First-principles data

| Crystal | Space group | System | Method | Remark | Result |
|---|---|---|---|---|---|
| diamond cubic Si | Fd-3m | C on Si's site next to Zn on Si's site, charge -1, spin 1/2, about Cs symmetry, nucleus: Si with 3 Si at 2.33 to 2.37 Å and 1 Zn at 2.51 Å, with the most spin, mean of 2 alike | PBEsol on HSE06 geometries | - | atomic spin population (Voronoi partitioning) 0.145 electrons |
| 4H-SiC | #186 | Ti interstitial, 4H polytype, charge 0, spin 1, about Cs symmetry, nucleus: Si with 4 C at 1.87 to 1.98 Å and 1 Ti at 2.40 Å, 2.4 Å from the atom with the most spin | HSE06 | the ground state is unsure | atomic spin population (Voronoi partitioning) 0.044 electrons; s-orbital spin population in the atom's PAW sphere -0.003 electrons; integrated d spin density inside the atomic PAW sphere 0.010 electrons |